Computed values

We ran r2SCAN+rVV10 on Tl4InI5 (Immm, #71) and found that its calculated direct band gap is 1.847 eV.
We ran optB86b-vdW on the (101) surface of Ru2CoCuAl2 (P4/mmm) (8.3 Å film) and found that its vacuum work function is 4.38 eV.
When the V_Br (q = 0) defect in NbOBrI2 (C2/m, #12) (periodic cell with 30 atoms) is calculated with HSE, the calculated occupied-unoccupied gap is 0.992 eV and the total spin magnetic moment of the cell is 1 μ_B.
When U2Co3Ge (P63/mmc) is calculated with SevenNet-0 (machine-learned potential), the second-order elastic constant C44 is 2.26 GPa and the Poisson's ratio (Hill) is 0.455.